Computed values

When ZrN [P63/mmc] (-0.5% biaxial strain in the (0001) plane) is calculated with DFT (PBE), the near-Fermi-level density of states (DOS, window half-width ≈ 0.2 eV) is 0.279 states/eV per atom, the energy relative to the unstrained structure is 1.204 meV/atom and the half-trace of the in-plane stress tensor (compression negative) is -2.857 GPa. When Ga5InSb6 [No. 8] is calculated with rSCAN, the calculated minimum direct energy gap is 0.150 eV. When Si9Ge3N16 [P1] (-1.5% biaxial strain in the (100) plane) is calculated with GFN1-xTB (tight binding), the atomic volume is 11.6 Å3/atom. When MoSSe [No. 164] is calculated with PW91 (remark: doubtful: it includes the strain energy of another functional's geometry), the total-energy difference E − E(ordered P3m1) is 1.628 meV/atom. When Hf2NbO8Si [No. 115] (at 1.5 GPa) is calculated with DFT (PBE), the calculated Eg is 0.00 eV. When CoFeO5Ti [No. 8] is calculated with DFT (r2SCAN), the highest spin moment of any atom is 3.693 Bohr magnetons. When Al2BiO6Sc [No. 121] is calculated with DFT (LDA), the harmonic mean of the directional hole effective masses is 0.914 m0. When InN2Tl [No. 8] is calculated with AM05, the calculated Eg is 0.00 eV. We ran PET-OMAD-S (machine-learned potential) on ordered AlP0.5As0.25Sb0.25 [No. 111] and found that its ΔEf is -0.38 eV per atom. We ran DFT (r2SCAN) on an isolated sheet of Te2W and found that its calculated Eg is 1.13 eV. When ReSTe [No. 187] is calculated with DFT (r2SCAN) (remark: doubtful: it includes the strain energy of another functional's geometry), the ΔEf is 0.00 eV per atom. When TaReS2Se2 [P3m1] is calculated with r²SCAN+rVV10, the net magnetization is 0.09 Bohr magnetons per atom.